compound & symmetry & system & functional & result \\
\hline
F6 Pb1 Rh1 & R$\bar{3}$m, #166 & fixed BaRhF$_{6}$ cell & AM05 & density of electronic states g(E) within roughly 0.2 eV on either side of the Fermi level 0.792 states/eV per atom \\
Mo2RuCo & P4/mmm & - & BLYP & density of electronic states g(E) within roughly 0.2 eV on either side of the Fermi level 0.891 states/eV per atom; avg. Fermi velocity v$_{F}$ 5.065 10⁵ m/s \\